formula & symmetry & system & theory & remark & equilibrium vacancy-mechanism diffusion activation energy Q, measured from its lowest-energy site [eV] \\
\hline
W (wolfram) & Im-3m & Ir solute & r2SCAN meta-GGA & this method missed its lab check on differences between solutes & 4.67 \\
Al (aluminium) & Fm-3m & Bi solute & RPBE on r²SCAN geometries & the same calculation in r2SCAN missed its lab check on differences between solutes & 0.74 \\
Hf (hafnium metal) & P6$_{3}$/mmc & Si solute & r2SCAN meta-GGA & this method missed its lab check on differences between solutes & 3.43 \\
Re & P63/mmc & dissolved Pd & r2SCAN meta-GGA & this method missed its lab check on differences between solutes & 5.04 \\
Ir (iridium) & Fm-3m & Os solute & r2SCAN meta-GGA & this method missed its lab check on differences between solutes & 4.85 \\
Nb & Im-3m & dissolved Bi & optB86b-vdW on r²SCAN geometries & the same calculation in r2SCAN missed its lab check on differences between solutes & 3.16 \\
Ta (elemental tantalum) & Im-3m & Os solute & PBEsol on r²SCAN geometries & the same calculation in r2SCAN missed its lab check on differences between solutes & 5.20 \\
Zr (zirconium) & P6$_{3}$/mmc & Mn solute & RPBE on r²SCAN geometries & the same calculation in r2SCAN missed its lab check on differences between solutes & 2.91 \\
Ag & Fm-3m & dissolved Ru & r2SCAN meta-GGA & this method missed its lab check on differences between solutes & 1.91 \\
Rh (elemental rhodium) & Fm-3m & Sc solute & PBEsol on r²SCAN geometries & the same calculation in r2SCAN missed its lab check on differences between solutes & 3.98 \\
Au & Fm-3m & dissolved Ti & RPBE on r²SCAN geometries & the same calculation in r2SCAN missed its lab check on differences between solutes; a moment differs between the k-meshes; this route is in doubt & 1.34 \\